Calculated properties

Compound & Space group & Case & Functional & Remark & Result \\
\hline
TiNb3S8 & R3m & - & rVV10 & - & formation energy per atom -1.18 eV/atom \\
Si$_3$CO$_8$ & P1 & - & r²SCAN & - & effective mass of electrons 0.59 m0 \\
AgZn$_3$InO$_5$ & P1 & - & MACE-MPA-0 (machine-learned potential) & - & incompressibility 104 GPa \\
Zr$_3$Rh$_6$Fe$_2$Co & C2/m & - & BEEF-vdW & not the ground state & magnetization M 0.74 μB/atom \\
Ta$_5$Pt & C2/m & (100) biaxial strain, ε$_∥$ = +1.5%, ε$_⊥$ = 0 & r²SCAN & - & mean density of states in a window of roughly ±0.2 eV centred on E$_F$ 0.631 states/eV per atom; ΔE vs. the undeformed cell 11.79 meV/atom; average of the two in-plane principal stresses (tension taken as positive) 6.937 GPa \\
MgLuZn & P$\bar{6}$2m & - & r²SCAN & - & formation energy per atom -0.27 eV/atom \\
Hf$_3$ZrC & Pm$\bar{3}$m & - & MACE-MPA-0 (machine-learned potential) & - & cell volume per atom 19.0 Å³/atom \\
ZnLaAg$_2$ & R$\bar{3}$m & - & HSE & - & mean density of states in a window of roughly ±0.2 eV centred on E$_F$ 0.643 states/eV per atom; mean magnitude of the group velocity on the Fermi surface 6.060 10⁵ m/s; isotropic shear modulus μ (Hill approximation) 23.21 GPa; Young's modulus (Voigt–Reuss–Hill average) 61.78 GPa; elastic tensor component C$_{11}$ 104.4 GPa; elastic tensor component C$_{12}$ 54.13 GPa \\